Computed values

An H atom (neighbours Zn at 1.71 Å (which has 3 O), Zn at 1.72 Å (2 O); nearest O at 2.68 and 2.86 Å) at an O vacancy holding two H (charge 0; as two H on metals; the missing O was bonded to 1 Ga and 3 Zn; nearest metals Zn at 1.6 Å, Ga at 1.9 Å, Zn at 1.9 Å, Zn at 3.0 Å and Zn at 3.2 Å) in a-Ga-Zn-O (cation ratio Ga:Zn = 1:2) was studied in HSE06 on r²SCAN geometries (remark: such values missed their lab check, which had only other elements; a learned potential made the glass), where its ²H quadrupolar coupling constant (C_Q) equals 0.044 MHz and its quadrupolar asymmetry parameter η_Q equals 0.77.
Within r²SCAN, an In atom (bonded to 6 O; 3.41 Å from the defect) at interstitial H (charge -1; as H on metal; nearest metals Zn at 1.6 Å, In at 2.1 Å, Ga at 2.7 Å, Zn at 2.8 Å and In at 3.2 Å) in a-InGaZnO (In:Ga:Zn = 2:1:1) (remark: such values missed their lab check, which had only other elements; a learned potential made the glass; usually not the lowest form at this charge) is found to have a C_Q(¹¹⁵In) of 327 MHz and a quadrupolar asymmetry parameter η_Q of 0.34.
a bilayer of α-In2Se3-type Ga2Se3 (fourfold side down) on α-In2Se3-type Ga2Se3 (fourfold side up) in AcBbA BaAcB stacking (sites lettered from the bottom, anions in capitals) was studied in rev-vdW-DF2 with spin-orbit coupling (remark: not checked against measurements), where its valence band maximum at 0.29 of the way from Γ to M relative to the upper vacuum level equals -6.160 eV, its VBM weight on layer 1 from the bottom equals 50 %, its VBM weight on layer 2 from the bottom equals 50 %, its conduction band minimum at Γ relative to the top vacuum level equals -5.462 eV, its fraction of the CBM state localized on layer 1 from the bottom equals 50 % and its fraction of the CBM state localized on layer 2 from the bottom equals 50 %.
A recoiling Al atom in AlN in P63mc (wurtzite structure, bonded to 4 N, 192-atom cell at 0 K, kicked about 3° off the line of one of its bonds, away from that neighbour, 67° from pointing at a bonded neighbour, 72° from the c axis, on a line that passes 1.3 Å from the Al atom 4.2 Å ahead) was studied in r²SCAN molecular dynamics, where its maximum displacement of the primary knock-on atom after a recoil of 29.7 eV equals 4.01 angstrom.
Within r²SCAN, an As dangling bond, one As, one Ga and one In backbond, near the Al2O3/In0.5Ga0.5As(001) interface with As-terminated In0.5Ga0.5As (1.4 Å into the In0.5Ga0.5As from interface 2, the lower As-terminated (001) face of In0.5Ga0.5As against Al2O3, total charge 0, reaction: As-H → bare As + H in a nearby bond) (remark: one path at one site in one model; the bonds that change differ from those named; not checked against measurements) is found to have an energy of the transition state relative to the final state of 1.35 eV.
Within PBE0-D3(BJ)//ωB97X-D3(BJ), the gas-phase ion-pair formation e⁻ + SiMe2(NEt2) → SiMe2⁻ + NEt2⁺ (rearranged) + e⁻ (remark: not checked against measurements) is found to have a thermochemical threshold at 0 K of 7.54 eV.
Within r²SCAN+rVV10, interstitial N in 2H-WS2 in P63/mmc is found to have a shortest N–S separation, defect charge 0 of 1.67 angstrom and a shortest N–S separation, defect charge -1 of 1.68 angstrom.
Within r²SCAN+rVV10, wurtzite AlN containing 16.7 at.% scandium relative to total cations ((0001) film, ε_xx = ε_yy = 0%, single SQS cell (Al40Sc8N48)) is found to have a mean net Bader charge of Al of 2.50 e, a mean net Bader charge of Sc of 1.89 e and a mean net Bader charge of N of -2.40 e.